CsKNa2Mg4P4 in I4mm was studied in PET-OMAD-S (machine-learned potential) (remark: without LO-TO splitting), where its maximum zone-center phonon frequency (no LO-TO splitting) equals 364 cm⁻¹.
Within PET-OMat-S (machine-learned potential), Ta2CoSi2 in P4/mbm (remark: without LO-TO splitting) is found to have a maximum zone-center phonon frequency (no LO-TO splitting) of 475 cm⁻¹.
Within PET-OMat-S (machine-learned potential), In3Ga4Sb6As in Cm (remark: without LO-TO splitting) is found to have a maximum zone-center phonon frequency (no LO-TO splitting) of 217 cm⁻¹.
Within rev-vdW-DF2, Ta5W3 in Im-3m (remark: without LO-TO splitting) is found to have a maximum zone-center phonon frequency (no LO-TO splitting) of 194 cm⁻¹.
InAl3AsSb3 in P3m1 was studied in PET-OMat-S (machine-learned potential) (remark: without LO-TO splitting), where its maximum zone-center phonon frequency (no LO-TO splitting) equals 337 cm⁻¹.
Within MACE-MPA-0 (machine-learned potential), Ni2Te3 in R-3 (remark: without LO-TO splitting) is found to have a maximum zone-center phonon frequency (no LO-TO splitting) of 183 cm⁻¹.
Within SevenNet-0 (machine-learned potential), Mg4RhCu2Ag in R-3m (remark: without LO-TO splitting) is found to have a maximum zone-center phonon frequency (no LO-TO splitting) of 259 cm⁻¹.
Sr2Mn4SnSi3 in Amm2 was studied in PET-OMat-S (machine-learned potential) (remark: without LO-TO splitting), where its maximum zone-center phonon frequency (no LO-TO splitting) equals 347 cm⁻¹.
Within SevenNet-l3i5 (machine-learned potential), calcium ruthenium trioxide in P63/mmc (remark: without LO-TO splitting) is found to have a maximum zone-center phonon frequency (no LO-TO splitting) of 738 cm⁻¹.
Within PET-OMat-S (machine-learned potential), AlB2-type CrB2 in P6/mmm (remark: without LO-TO splitting) is found to have a maximum zone-center phonon frequency (no LO-TO splitting) of 903 cm⁻¹.
wolframite-type gallium tantalate was studied in MACE-MPA-0+D3(BJ) (machine-learned potential) (remark: without LO-TO splitting), where its maximum zone-center phonon frequency (no LO-TO splitting) equals 812 cm⁻¹.
Mg3Cd3Se2Te4 in P3m1 was studied in MACE-MPA-0 (machine-learned potential) (remark: without LO-TO splitting), where its maximum zone-center phonon frequency (no LO-TO splitting) equals 280 cm⁻¹.